Calculated properties

monoclinic Tl3In2Cl2Br3 (No. 8), +2.4% biaxial strain in the (001) plane; LDA; energy relative to the unstrained cell: 2.373 meV/atom; mean in-plane stress, positive in tension: 0.492 GPa
cubic SnGe5N8 (No. 216), +0.8% biaxial strain in the (001) plane; r2SCAN; energy relative to the unstrained cell: 1.433 meV/atom; mean in-plane stress, positive in tension: 2.711 GPa
rock-salt lead telluride (No. 225), +2.4% uniaxial strain along [111]; r2SCAN; energy relative to the unstrained cell: 2.592 meV/atom; uniaxial stress, positive in tension: 1.011 GPa
NaAgGa2Te4 (I-4), -0.75% biaxial strain in the (001) plane; PET-OMat-S (machine-learned potential); energy relative to the unstrained cell: 0.401 meV/atom; mean in-plane stress, positive in tension: -0.246 GPa
rhombohedral Pt2NiAl3 (No. 160), -0.5% biaxial strain in the (11-20) plane; SevenNet-l3i5 (machine-learned potential); energy relative to the unstrained cell: 0.128 meV/atom; mean in-plane stress, positive in tension: -0.253 GPa
tetragonal CdHgZn2S4 (No. 111), +1.8% shear strain between [110] and [001]; PBEsol; energy relative to the unstrained cell: 0.747 meV/atom; shear stress: 0.606 GPa
β-PtO2 (Pnnm), -3% uniaxial strain along [001]; PET-OMAD-S+D3(BJ) (machine-learned potential); energy relative to the unstrained cell: 10.19 meV/atom; uniaxial stress, positive in tension: -10.42 GPa
trigonal Cd2HgZnTe4 (No. 156), +4.5% shear strain between [0001] and [11-20]; PET-OMAD-S (machine-learned potential); energy relative to the unstrained cell: 2.585 meV/atom; shear stress: 0.565 GPa
orthorhombic barium disulfide (No. 71), +2.4% biaxial strain in the (010) plane; MACE-MPA-0+D3(BJ) (machine-learned potential); energy relative to the unstrained cell: 5.832 meV/atom; mean in-plane stress, positive in tension: 1.251 GPa
CuPt-ordered InGaP2 (No. 160), +1% biaxial strain in the (10-10) plane; PBEsol; energy relative to the unstrained cell: 1.835 meV/atom; mean in-plane stress, positive in tension: 1.437 GPa
Be3ZnSeTe3 (Pm), -2% biaxial strain in the (100) plane; r2SCAN; energy relative to the unstrained cell: 8.198 meV/atom; mean in-plane stress, positive in tension: -2.992 GPa
trigonal Pd2In3 (No. 164), +2.4% uniaxial strain along [0001]; TM (remark: doubtful); energy relative to the unstrained cell: 4.776 meV/atom
tetragonal SrLi2SiTe4 (No. 121), +0.8% biaxial strain in the (001) plane; r2SCAN; energy relative to the unstrained cell: 0.562 meV/atom; mean in-plane stress, positive in tension: 0.372 GPa
tetragonal Cd2Hg2ZnS5 (No. 119), -1.5% biaxial strain in the (001) plane, other dimensions held; r2SCAN; energy relative to the unstrained cell: 4.601 meV/atom; mean in-plane stress, positive in tension: -2.093 GPa
orthorhombic cobalt monoboride (No. 62), +1.5% biaxial strain in the (010) plane; MACE-MPA-0 (machine-learned potential); energy relative to the unstrained cell: 3.485 meV/atom; mean in-plane stress, positive in tension: 4.562 GPa
KB3S5 (P1), -2.4% uniaxial strain along [010]; r2SCAN; energy relative to the unstrained cell: 5.276 meV/atom; uniaxial stress, positive in tension: -3.415 GPa